Calculated properties

According to HSE06, near-interfacial V_O in an amorphous Al2O3/InGaZnO4 bilayer, both layers amorphous (2.0 Å deep in the a-Al2O3 layer measured from interface 2, bonded to 2 Al) (remark: one site in one model; one charge is only metastable; not converged with the cell's size; a lower structure may be missing; this method missed its lab check) has a transition level above valence band of amorphous InGaZnO4 (+2/+1) of 4.83 eV, a transition level below conduction band of amorphous InGaZnO4 (+2/+1) of -2.21 eV, a transition level above valence band of amorphous Al2O3 (+2/+1) of 4.63 eV, a transition level below conduction band of amorphous Al2O3 (+2/+1) of 0.81 eV, a transition level above valence band of amorphous InGaZnO4 (+2/0) of 3.85 eV and a transition level below conduction band of amorphous InGaZnO4 (+2/0) of -1.23 eV.

According to HISS, model 2 of the a-SiO2/a-InGaZnO4 interface with a nearby O vacancy and added H (a-SiO2 side of interface 2, d = 5.7 Å) (remark: one site in one model; one charge is only metastable; the same calculation in HSE06 missed its lab check) has a transition level above valence band of amorphous InGaZnO4 (+1/0) of 4.29 eV, a transition level above valence band of amorphous InGaZnO4 (+1/-1) of 4.38 eV and a transition level above valence band of amorphous InGaZnO4 (0/-1) of 4.48 eV.